Calculations on a substitutional magnesium impurity at the indium site in InGa3N4 (Cm) with DD-RSH-CAM (remark: further charges may be stable) yield a (−1/0) charge transition level above the VBM of 0.61 eV and a (−1/0) charge transition level below the CBM of 1.83 eV.

With HSE, we obtain for an interstitial hydrogen atom in RbBiCr4O14 (P21/c) a (0/+1) charge transition level above the VBM of 1.87 eV and a (0/+1) charge transition level below the CBM of 1.55 eV.

With r²SCAN+rVV10 with HSE06 band edges, we obtain for a substitutional fluorine impurity at the tellurium site in zinc aluminum telluride (ZnAl2Te4) (I-4) a (−1/+1) charge transition level above the VBM of 1.36 eV and a (−1/+1) charge transition level below the CBM of 1.08 eV.

Calculations on Ni on Mo's site in MoO3-II (P21/m) with r²SCAN+rVV10 with HSE06 band edges yield a (0/+1) charge transition level above the VBM of 1.17 eV, a (0/+1) charge transition level below the CBM of 2.11 eV, a (−1/0) charge transition level above the VBM of 2.30 eV, a (−1/0) charge transition level below the CBM of 0.99 eV, a (−2/−1) charge transition level above the VBM of 2.67 eV and a (−2/−1) charge transition level below the CBM of 0.62 eV.

With DD-RSH-CAM, we obtain for Fe on Zn's site in CuZn2GaS4 (I-42m) a (0/+2) charge transition level above the VBM of 0.79 eV and a (0/+2) charge transition level below the CBM of 2.58 eV.

Calculations on N on O's site in tetragonal BiOCl (P4/nmm) with DD-RSH-CAM yield a (+2/+3) charge transition level above the VBM of 1.39 eV and a (+2/+3) charge transition level below the CBM of 2.67 eV.

Calculations on an interstitial hydrogen atom in okayamalite (Ca2SiB2O7) with r²SCAN with HSE06 band edges yield a (−1/+1) charge transition level above the VBM of 4.27 eV and a (−1/+1) charge transition level below the CBM of 3.45 eV.

With HSE, we obtain for C on O's site in delafossite AgScO2 (R-3m) a (+3/+4) charge transition level above the VBM of 1.02 eV, a (+3/+4) charge transition level below the CBM of 2.49 eV, a (−1/0) charge transition level above the VBM of 2.38 eV, a (−1/0) charge transition level below the CBM of 1.13 eV, a (−2/−1) charge transition level above the VBM of 2.82 eV and a (−2/−1) charge transition level below the CBM of 0.69 eV.

With HSE, we obtain for a vacancy on the zinc sublattice in Zn2SeS (R3m) (on the 3a site, fractional coordinates 0, 0, 0.49) (remark: further charges may be stable) a (−1/+2) charge transition level above the VBM of 0.34 eV, a (−1/+2) charge transition level below the CBM of 2.27 eV, a (−2/−1) charge transition level above the VBM of 0.68 eV and a (−2/−1) charge transition level below the CBM of 1.93 eV.

With r²SCAN+rVV10 with HSE06 band edges, we obtain for a substitutional aluminum impurity at the zinc site in Cd3ZnSe4 (P-43m) a (0/+1) charge transition level above the VBM of 1.68 eV and a (0/+1) charge transition level below the CBM of 0.02 eV.

With PBE0, we obtain for a defect pair of a substitutional nitrogen impurity at the oxygen site and a substitutional fluorine impurity at the oxygen site in beta-gallium(III) oxide (remark: F_O–N_O(+4) may not be converged) a (+2/+4) charge transition level above the VBM of 1.04 eV.

Calculations on a vacancy on the oxygen sublattice in orthorhombic scandium molybdate (Wyckoff 8d, x = 0.24, y = 0.32, z = 0.49) with r²SCAN with HSE06 band edges (remark: further charges may be stable) yield a (+1/+2) charge transition level above the VBM of 3.51 eV, a (+1/+2) charge transition level below the CBM of 1.63 eV, a (0/+1) charge transition level above the VBM of 3.98 eV and a (0/+1) charge transition level below the CBM of 1.16 eV.